{"compound": "Li4UO5", "space_group": "I4/m", "system": "P substituting for O (next to 5 Li and 1 U), 1 in 20", "method": "r2SCANh", "remark": "doubtful", "calculated largest Eg near the Fermi energy [eV]": 1.484, "calculated HOMO-LUMO gap [eV]": 1.484}
{"compound": "CaSi2O5", "space_group": "P-1", "system": "Ga substituting for Si (site 5 of 5), 1 in 8", "method": "DD-r2SCANH", "remark": "doubtful", "calculated largest Eg near the Fermi energy [eV]": 4.098}
{"compound": "ordered AlP0.5As0.5", "space_group": "Pmm2, orthorhombic", "method": "r2SCAN", "calculated largest Eg near the Fermi energy [eV]": 1.730, "calculated HOMO-LUMO gap [eV]": 1.730}
{"compound": "Ruddlesden-Popper ZrBa2O4", "method": "r2SCAN", "calculated largest Eg near the Fermi energy [eV]": 3.601, "calculated HOMO-LUMO gap [eV]": 3.601}
{"compound": "ordered Ga0.75Al0.25P", "space_group": "P-1, triclinic", "method": "HSE06", "calculated largest Eg near the Fermi energy [eV]": 1.320, "calculated HOMO-LUMO gap [eV]": 1.320}
{"compound": "SnKFBr2", "space_group": "P21/m, monoclinic", "system": "neutral F self-interstitial, simulation box of 30 atoms", "method": "RS-DDH", "calculated largest Eg near the Fermi energy [eV]": 2.573, "calculated HOMO-LUMO gap [eV]": 1.714, "M_tot per cell [μB]": 1, "maximum local spin moment [μB]": 0.278}
{"compound": "ordered Ga0.6Al0.4P", "space_group": "C2, monoclinic", "system": "Si-on-P substitution (site 3 of 3), 1/15 substitution", "method": "optB86b-vdW", "calculated largest Eg near the Fermi energy [eV]": 1.397, "calculated HOMO-LUMO gap [eV]": 0.000}
{"compound": "barium strontium tin selenide (BaSrSn2Se4)", "space_group": "P2/m, monoclinic", "system": "Bi-on-Sn substitution (site 1 of 2), 1/8 substitution", "method": "HSE06", "calculated largest Eg near the Fermi energy [eV]": 1.036, "calculated HOMO-LUMO gap [eV]": 0.000}